According to DFT-r2SCAN, TcTa₇Ba₈O₁₆N₈ in P4mm, No. 99 has a theoretical density of 8.30 g cm⁻³, an energy above the convex hull of competing phases of 71 meV atom⁻¹ and a cohesion energy of 6.55 eV atom⁻¹.
At the r2SCAN+rVV10 level, In₃AgAs₂Te₂ in P4̄m2, No. 115 shows a theoretical density of 5.79 g cm⁻³, an energy above the convex hull of competing phases of 10 meV atom⁻¹ and a cohesion energy of 3.10 eV atom⁻¹.
At the DFT-r2SCAN level, PdCu₈Ag₁₆P₇Se₃₂ in P1, No. 1 shows a theoretical density of 5.75 g cm⁻³, an energy above the convex hull of competing phases of 34 meV atom⁻¹, a cohesion energy of 3.06 eV atom⁻¹ and a N(EF) of 0.00 per eV per atom.
At the DFT-PBEsol level, SnNi₂Sc₂ in P4/mbm, No. 127 shows a theoretical density of 6.59 g cm⁻³, an energy above the convex hull of competing phases of -1 meV atom⁻¹ and a N(EF) of 0.73 per eV per atom.